CCSD(T) with measured sublimation enthalpies and rev-vdW-DF2's formation energy of the solid run on overall reaction TiCl4(g) + 8 SiH2I2(g) = TiSi2(s) + 4 SiI4(g) + 2 SiCl2(g) + 8 H2(g) finished: ΔH_298K for the reaction = 2.03 eV
ωB97M-V with measured sublimation enthalpies run on reaction Ir(EtCp)(chd)(g) + 9/2 CH3OH(g) → Ir(s) + 13/2 C2H4(g) + 9/2 HCHO(g), chd: 1,3-cyclohexadiene (remark: this method missed its lab check) finished: ΔH_298K for the reaction = 5.95 eV
ωB97M-V with measured sublimation enthalpies and rev-vdW-DF2's formation energy of the solid run on 5 MoF6 (g) + 13 SiH3CH3 (g) → Mo5Si3 (s) + 10 SiF3CH3 (g) + 18 H2 (g) + 3 CH4 (g) (remark: this method missed its lab check) finished: ΔH_298K for the reaction = -49.99 eV
CCSD(T) with measured sublimation enthalpies run on reaction Ru(tmm)(CO)3(g) + HCHO(g) → Ru(s) + CH3CCH(g) + 1/2 C2H2(g) + 4 CO(g) + 3/2 H2(g), tmm: trimethylenemethane finished: ΔH_298K for the reaction = 3.73 eV
ωB97M-V with measured sublimation enthalpies run on reaction Rh(EtCp)(CO)2(g) + 5/14 CH3CH(CH3)OH(g) → Rh(s) + 5/7 cyclo[C(CHCH3)CHCHCHCH](g) + 5/14 CH3C(CH2)OH(g) + 2 CH2CO(g) (remark: this method missed its lab check) finished: ΔH_298K for the reaction = 2.39 eV
ωB97M-V with measured sublimation enthalpies and rev-vdW-DF2's formation energy of the solid run on reaction NiCp(NO)(g) + SiH4(g) → NiSi(s) + 4/5 CpH(g) + CO(g) + 3/5 H2(g) + NH3(g) (remark: this method missed its lab check) finished: ΔH_298K for the reaction = -4.63 eV
ωB97M(2) with measured sublimation enthalpies run on the reaction Ni(acac)2(g) + 23/2 O2(g) → Ni(s) + 10 CO2(g) + 7 H2O(g), acac: acetylacetonate (remark: the same calculation in ωB97M-V missed its lab check) finished: ΔH_298K for the reaction = -49.27 eV
CCSD(T) with measured sublimation enthalpies run on the reaction W(CO)6(g) + 9/2 N2H4(g) → W(s) + 6 HCN(g) + 3/2 N2(g) + 6 H2O(g) finished: ΔH_298K for the reaction = -1.75 eV
ωB97M(2) with measured sublimation enthalpies and rev-vdW-DF2's formation energy of the solid run on reaction Ni(iPr-amd)2(g) + 3 Al(N(CH3)2)3(g) → NiAl3(s) + HiPr-amd(g) + CH3CHCH2(g) + 9 CH3NCH2(g) + CH3CCH(g) + CH3CN(g) + 9/2 H2(g) + NH3(g), HiPr-amd: N,N'-diisopropylacetamidine, iPr-amd: N,N'-diisopropylacetamidinate (remark: the same calculation in ωB97M-V missed its lab check) finished: ΔH_298K for the reaction = 13.44 eV
ωB97M(2) with measured sublimation enthalpies and rev-vdW-DF2's formation energy of the solid run on the reaction Cu(hfac)(vtms)(g) + 2 Al(CH3)3(g) → CuAl2(s) + vtms(g) + 11/16 CF2CCHCCF(g) + 63/16 CH3F(g) + 2 CO(g) + 13/8 CH4(g), hfac: hexafluoroacetylacetonate, vtms: vinyltrimethylsilane, SiC5H12 (remark: the same calculation in ωB97M-V missed its lab check) finished: ΔH_298K for the reaction = 4.37 eV
ωB97M-V with measured sublimation enthalpies run on the reaction Mo(CH2CHCH2)Cp(CO)2(g) + 21/2 O2(g) → Mo(s) + 8 CO2(g) + 2 CO(g) + 5 H2O(g) (remark: this method missed its lab check) finished: ΔH_298K for the reaction = -45.38 eV
CCSD(T) with measured sublimation enthalpies and rev-vdW-DF2's formation energy of the solid run on reaction WOCl4(g) + 5/3 Si3H8(g) → WSi2(s) + 2 SiCl2(g) + SiO(g) + 20/3 H2(g) finished: ΔH_298K for the reaction = -0.17 eV
ωB97M(2) with measured sublimation enthalpies and rev-vdW-DF2's formation energy of the solid run on the reaction 5 TiCpCl3(g) + 23 SiH4(g) → Ti5Si3(s) + 5 cyclo[CH(SiH3)CHCHCHCH](g) + 15 SiH3Cl(g) + 16 H2(g) (remark: the same calculation in ωB97M-V missed its lab check) finished: ΔH_298K for the reaction = 4.36 eV
ωB97M-V with measured sublimation enthalpies and rev-vdW-DF2's formation energy of the solid run on the reaction Ni(tmeda)Cl2(g) + 8/3 SiH3CH3(g) → NiSi2(s) + tmeda(g) + 2/3 SiHCl3(g) + 4/3 C2H4(g) + 5 H2(g), tmeda: tetramethylethylenediamine (remark: this method missed its lab check) finished: ΔH_298K for the reaction = 0.60 eV
CCSD(T) with measured sublimation enthalpies run on reaction Pt(CH2CHCH2)2(g) + O3(g) → Pt(s) + 2 CH2CCH2(g) + O2(g) + H2O(g) finished: ΔH_298K for the reaction = -2.47 eV
ωB97M-V with measured sublimation enthalpies run on reaction Cu(acac)2(g) + 2/3 NH3(g) → Cu(s) + 2 CH3CCH(g) + 2 CH2CO(g) + 1/3 N2(g) + 2 H2O(g), acac: acetylacetonate (remark: this method missed its lab check) finished: ΔH_298K for the reaction = 5.48 eV
CCSD(T) with measured sublimation enthalpies and rev-vdW-DF2's formation energy of the solid run on the reaction 6 Al(CH3CH(CH2)CH3)3(g) + 1/2 [ScCl3]2(g) → Al3Sc(s) + 3 Al(CH3CH(CH2)CH3)2Cl(g) + 12 CH3C(CH2)CH3(g) + 6 H2(g) finished: ΔH_298K for the reaction = 7.42 eV
CCSD(T) with measured sublimation enthalpies and rev-vdW-DF2's formation energy of the solid run on 2 Ni(PF3)4 (g) + 4 SiHCl3 (g) → Ni2Si (s) + 3 SiCl4 (g) + 8 PF3 (g) + 2 H2 (g) finished: ΔH_298K for the reaction = 1.98 eV
ωB97M(2) with measured sublimation enthalpies and rev-vdW-DF2's formation energy of the solid run on reaction MoCl5(g) + 11/2 SiHCl3(g) + H2(g) → MoSi2(s) + 7/2 SiCl4(g) + 15/2 HCl(g) (remark: the same calculation in ωB97M-V missed its lab check) finished: ΔH_298K for the reaction = -0.30 eV
ωB97M(2) with measured sublimation enthalpies and rev-vdW-DF2's formation energy of the solid run on the reaction Al(CH3CH(CH2)CH3)3(g) + Ru(EtCp)2(g) → RuAl(s) + 3 CH3C(CH2)CH3(g) + 14/3 CH3CCH(g) + 7/6 H2(g) (remark: the same calculation in ωB97M-V missed its lab check) finished: ΔH_298K for the reaction = 9.27 eV
ωB97M(2) with measured sublimation enthalpies run on reaction CoH(PF3)4(g) + 1/2 H2O2(g) → Co(s) + 4 PF3(g) + H2O(g) (remark: the same calculation in ωB97M-V missed its lab check) finished: ΔH_298K for the reaction = 2.26 eV
ωB97M-V with measured sublimation enthalpies and rev-vdW-DF2's formation energy of the solid run on reaction Co(iPr-amd)2(g) + 4 SiH3Cl(g) → CoSi2(s) + 2 CH3CH(CH3)NCCH2(g) + 2 SiCl2(g) + 2 CH3CN(g) + C2H4(g) + 9 H2(g), iPr-amd: N,N'-diisopropylacetamidinate (remark: this method missed its lab check) finished: ΔH_298K for the reaction = 7.02 eV
CCSD(T) with measured sublimation enthalpies and rev-vdW-DF2's formation energy of the solid run on reaction 13 Al(C2H5)3(g) + 5 Ni(CH2CHCH2)2(g) → Ni5Al3(s) + 10 Al(CH2CHCH2)(C2H5)2(g) + 19/2 C2H4(g) + 19/2 C2H6(g) finished: ΔH_298K for the reaction = -6.36 eV
ωB97M-V with measured sublimation enthalpies and rev-vdW-DF2's formation energy of the solid run on the reaction 2 Ni(tmeda)Cl2(g) + 13/3 Al(CH3)3(g) → Ni2Al3(s) + 4/3 AlCl3(g) + 2 tmeda(g) + 13/4 C2H4(g) + 13/2 CH4(g), tmeda: tetramethylethylenediamine (remark: this method missed its lab check) finished: ΔH_298K for the reaction = -5.09 eV
ωB97M(2) with measured sublimation enthalpies and rev-vdW-DF2's formation energy of the solid run on reaction 9/2 [Cu(iPr-amd)]2(g) + 9 [Al(CH3)2Cl]2(g) → Cu9Al4(s) + 9 Al(iPr-amd)Cl2(g) + 5 Al(CH3)3(g) + 21 CH3(g), iPr-amd: N,N'-diisopropylacetamidinate (remark: the same calculation in ωB97M-V missed its lab check) finished: ΔH_298K for the reaction = 30.85 eV